{"compound": "monoclinic ZrSnS4", "space_group": "C2/m, No. 12", "method": "r²SCAN and r²SCAN+rVV10", "static permittivity": 30.7}
{"compound": "tetragonal MgInAlS4", "space_group": "I-4, No. 82", "method": "r2SCAN", "energy of formation [eV/atom]": -1.21}
{"compound": "HgZnTe2", "space_group": "Pmn21", "method": "r²SCAN+rVV10 and r²SCAN", "remark": "signs depend on the cell's orientation", "piezoelectric stress coefficient (e15) [C/m²]": -0.02, "piezoelectric stress coefficient (e24) [C/m²]": 0.09, "piezoelectric stress coefficient (e31) [C/m²]": -0.08, "piezoelectric stress coefficient (e32) [C/m²]": 0.02, "piezoelectric stress coefficient (e33) [C/m²]": 0.05}
{"compound": "α-Y2Si2O7", "observed": "Y2Si2O7 (phase not stated): refractive index = 1.744 (at 589 nm, greatest principal value)", "method": "r2SCAN", "electronic permittivity": 3.29, "ionic permittivity": 9.62, "refractive index": 1.81, "birefringence": 0.035, "reflectance below the gap": 0.083, "electronic polarisability [Å³ per formula unit]": 13.6}
{"compound": "cubic TaMnCoAl", "space_group": "F-43m, No. 216", "system": "holes in the valence band", "method": "HSE06 + spin-orbit coupling", "Seebeck coefficient at 300 K (doping 1e+18 per cm³) [μV/K]": 492, "Seebeck coefficient at 300 K (doping 1e+19 per cm³) [μV/K]": 298, "Seebeck coefficient at 300 K (doping 1e+20 per cm³) [μV/K]": 132, "Seebeck coefficient at 300 K (doping 1e+21 per cm³) [μV/K]": 66}
{"compound": "Sr4Hf3O10", "space_group": "I4/mmm", "system": "O 1s core level, reference: IrO2, in space group 136", "method": "r2SCAN", "binding energy from the valence band top [eV]": 527.84, "binding energy shift [eV]": -2.16, "initial state part of the shift [eV]": -3.81, "screening part of the shift [eV]": 1.64}
{"compound": "orthorhombic Ca2ZnP2", "space_group": "Cmc21, No. 36", "system": "at 300 K", "method": "r2SCAN", "frequency below which heat is carried in 100 nm grains (50%) [cm-1]": 70, "frequency below which heat is carried in 100 nm grains (90%) [cm-1]": 200}
{"compound": "triclinic CaAg6F12", "space_group": "P1, No. 1", "method": "r2SCAN", "mean phonon frequency [cm-1]": 194, "Debye temperature of the mean phonon frequency [K]": 373, "widest phonon gap [cm-1]": 27, "zero point energy [meV/atom]": 36.2, "isochoric specific heat at 298 K [J/(g K)]": 0.470}
{"compound": "monoclinic SrSnS2", "space_group": "P21/c, No. 14", "system": "negative charge carriers (e⁻)", "method": "HSE06 + spin-orbit coupling", "Seebeck coefficient at 900 K (doping 1e+18 per cm³) [μV/K]": -634, "Seebeck coefficient at 900 K (doping 1e+19 per cm³) [μV/K]": -436, "Seebeck coefficient at 900 K (doping 1e+20 per cm³) [μV/K]": -244, "Seebeck coefficient at 900 K (doping 1e+21 per cm³) [μV/K]": -92}
{"compound": "Li4TlF7", "space_group": "F-43m", "method": "r2SCAN", "mean on site force constant (Li) [N/m]": 87, "mean on site force constant (Tl) [N/m]": 308, "mean on site force constant (F) [N/m]": 97}
{"compound": "BaMg(CO3)2", "space_group": "R-3c", "system": "holes", "method": "HSE06 + spin-orbit coupling", "Seebeck coefficient at 300 K (doping 1e+18 per cm³) [μV/K]": 624, "Seebeck coefficient at 300 K (doping 1e+19 per cm³) [μV/K]": 426, "Seebeck coefficient at 300 K (doping 1e+20 per cm³) [μV/K]": 234, "Seebeck coefficient at 300 K (doping 1e+21 per cm³) [μV/K]": 81}
{"compound": "Cs2NaAsO4", "space_group": "P21/m", "system": "electrons", "method": "HSE06 + spin-orbit coupling", "highest power factor over relaxation time (300 K) [×10¹⁰ W/(m K² s)]": 2.6, "highest power factor over relaxation time (600 K) [×10¹⁰ W/(m K² s)]": 7.4, "highest power factor over relaxation time (900 K) [×10¹⁰ W/(m K² s)]": 13}